First-principles data

When MoFe4 (space group #87) is calculated with LDA (remark: doubtful: it includes the strain energy of another functional's geometry), the heat of formation is 0.09 eV atom⁻¹.
We ran r2SCAN+D3(BJ) on ZnIn2O4 (space group #160) and found that its heat of formation is -1.72 eV atom⁻¹.
When HInS2 (space group R3m) is calculated with HSE06, the heat of formation is -0.44 eV atom⁻¹.
We ran optB88-vdW on InGa3AlSb5 (space group #160) (remark: doubtful: it includes the strain energy of another functional's geometry) and found that its heat of formation is -0.14 eV atom⁻¹.